formula & space group & theory & result \\
\hline
ZnTiSb2O6 & Pm, No. 6 & r²SCAN & average atomic basin volume of zinc from Bader analysis 10.0 Å^3; average atomic basin volume of titanium from Bader analysis 7.6 Å^3; average atomic basin volume of antimony from Bader analysis 19.3 Å^3; average atomic basin volume of oxygen from Bader analysis 13.9 Å^3 \\
Ba3YIn2O6 & P-3m1 & r²SCAN & average atomic basin volume of barium from Bader analysis 25.3 Å^3; average atomic basin volume of yttrium from Bader analysis 11.7 Å^3; average atomic basin volume of indium from Bader analysis 26.2 Å^3; average atomic basin volume of oxygen from Bader analysis 15.3 Å^3 \\
intermetallic BaAu11Zn & C2/m, No. 12 & r²SCAN & average atomic basin volume of barium from Bader analysis 23.5 Å^3; average atomic basin volume of gold from Bader analysis 19.8 Å^3; average atomic basin volume of zinc from Bader analysis 11.7 Å^3 \\
radium gadolinium fluoride (RaGdF5) & C2/c, No. 15 & r²SCAN & average atomic basin volume of radium from Bader analysis 26.8 Å^3; average atomic basin volume of gadolinium from Bader analysis 13.7 Å^3; average atomic basin volume of fluorine from Bader analysis 14.5 Å^3 \\
tantalum vanadium boride (TaVB2) & Amm2, No. 38 & r²SCAN & average atomic basin volume of tantalum from Bader analysis 12.7 Å^3; average atomic basin volume of vanadium from Bader analysis 9.3 Å^3; average atomic basin volume of boron from Bader analysis 9.3 Å^3 \\
gold aluminum telluride (AuAlTe2) & Cc, No. 9 & r2SCAN+rVV10 & average atomic basin volume of gold from Bader analysis 28.5 Å^3; average atomic basin volume of aluminum from Bader analysis 7.7 Å^3; average atomic basin volume of tellurium from Bader analysis 41.8 Å^3 \\
La6Sb3As2Te & C2/m, No. 12 & r2SCAN+rVV10 & average atomic basin volume of lanthanum from Bader analysis 24.0 Å^3; average atomic basin volume of antimony from Bader analysis 43.8 Å^3; average atomic basin volume of arsenic from Bader analysis 37.8 Å^3; average atomic basin volume of tellurium from Bader analysis 42.0 Å^3 \\
intermetallic ZnGaAl4 & Cmcm, No. 63 & r²SCAN & average atomic basin volume of zinc from Bader analysis 18.3 Å^3; average atomic basin volume of gallium from Bader analysis 24.3 Å^3; average atomic basin volume of aluminum from Bader analysis 14.7 Å^3 \\
FrCmPo2 & R-3m, No. 166 & r2SCAN+rVV10 & average atomic basin volume of francium from Bader analysis 46.0 Å^3; average Bader volume of Cm 23.7 Å^3; average atomic basin volume of polonium from Bader analysis 52.7 Å^3 \\
Li2MgGeO4 & Pmn21, No. 31 & r²SCAN & average atomic basin volume of lithium from Bader analysis 3.0 Å^3; average atomic basin volume of magnesium from Bader analysis 5.1 Å^3; average atomic basin volume of germanium from Bader analysis 7.8 Å^3; average atomic basin volume of oxygen from Bader analysis 16.7 Å^3 \\
barium lead iodide (BaPbI4) & C2/m, No. 12 & r2SCAN+rVV10 & average atomic basin volume of barium from Bader analysis 29.4 Å^3; average atomic basin volume of lead from Bader analysis 27.4 Å^3; average atomic basin volume of iodine from Bader analysis 54.8 Å^3 \\
intermetallic Mg2ZrNi9 & R-3m, No. 166 & r²SCAN & average atomic basin volume of magnesium from Bader analysis 5.6 Å^3; average atomic basin volume of zirconium from Bader analysis 13.7 Å^3; average atomic basin volume of nickel from Bader analysis 14.0 Å^3 \\
Sn3TeS8 & R-3m & r2SCAN+rVV10 & average atomic basin volume of tin from Bader analysis 14.5 Å^3; average atomic basin volume of tellurium from Bader analysis 19.1 Å^3; average atomic basin volume of sulfur from Bader analysis 27.7 Å^3 \\
intermetallic Ru2AuAl3 & Cmmm, No. 65 & r²SCAN & average atomic basin volume of ruthenium from Bader analysis 22.5 Å^3; average atomic basin volume of gold from Bader analysis 22.5 Å^3; average atomic basin volume of aluminum from Bader analysis 5.2 Å^3 \\
intermetallic Ti2Nb3Ru & P63/mmc, No. 194 & r²SCAN & average atomic basin volume of titanium from Bader analysis 12.7 Å^3; average atomic basin volume of niobium from Bader analysis 19.2 Å^3; average atomic basin volume of ruthenium from Bader analysis 23.6 Å^3 \\
titanium chromium manganese boride (Ti2CrMn5B2) & P4/mbm, No. 127 & r²SCAN & average atomic basin volume of titanium from Bader analysis 9.7 Å^3; average atomic basin volume of chromium from Bader analysis 12.5 Å^3; average atomic basin volume of manganese from Bader analysis 12.3 Å^3; average atomic basin volume of boron from Bader analysis 9.9 Å^3 \\
Sb(CH3)(N3)2 & P-1, No. 2 & r2SCAN+rVV10 & average atomic basin volume of antimony from Bader analysis 22.8 Å^3; average atomic basin volume of carbon from Bader analysis 12.5 Å^3; average atomic basin volume of nitrogen from Bader analysis 13.7 Å^3; average atomic basin volume of hydrogen from Bader analysis 6.3 Å^3 \\
KCu2Mg2V3O12 & C2/c, No. 15 & r2SCAN+U & average atomic basin volume of potassium from Bader analysis 17.0 Å^3; average atomic basin volume of copper from Bader analysis 11.3 Å^3; average atomic basin volume of magnesium from Bader analysis 4.7 Å^3; average atomic basin volume of vanadium from Bader analysis 7.2 Å^3; average atomic basin volume of oxygen from Bader analysis 14.6 Å^3 \\
(H3O)2SnCl6·8H2O & P21/c, No. 14 & r2SCAN+rVV10 & average atomic basin volume of tin from Bader analysis 12.4 Å^3; average atomic basin volume of oxygen from Bader analysis 18.1 Å^3; average atomic basin volume of hydrogen from Bader analysis 1.8 Å^3; average atomic basin volume of chlorine from Bader analysis 31.3 Å^3 \\
intermetallic Pt4Ag & Immm, No. 71 & r²SCAN & average atomic basin volume of platinum from Bader analysis 16.0 Å^3; average atomic basin volume of silver from Bader analysis 13.8 Å^3 \\
Ca3Sc2(SeO3)6 & R-3c, No. 167 & r²SCAN & average atomic basin volume of calcium from Bader analysis 12.3 Å^3; average atomic basin volume of scandium from Bader analysis 8.3 Å^3; average atomic basin volume of selenium from Bader analysis 16.2 Å^3; average atomic basin volume of oxygen from Bader analysis 15.2 Å^3 \\
intermetallic Ru2HfIn & P4/mmm, No. 123 & r²SCAN & average atomic basin volume of ruthenium from Bader analysis 19.0 Å^3; average atomic basin volume of hafnium from Bader analysis 12.6 Å^3; average atomic basin volume of indium from Bader analysis 15.3 Å^3 \\
Pd2Pt4Bi & C2/m & r²SCAN & average atomic basin volume of palladium from Bader analysis 15.2 Å^3; average atomic basin volume of platinum from Bader analysis 16.8 Å^3; average atomic basin volume of bismuth from Bader analysis 17.4 Å^3 \\
potassium niobium oxide (KNb13O33) & C2/m, No. 12 & r²SCAN & average atomic basin volume of potassium from Bader analysis 20.6 Å^3; average atomic basin volume of niobium from Bader analysis 9.4 Å^3; average atomic basin volume of oxygen from Bader analysis 15.4 Å^3 \\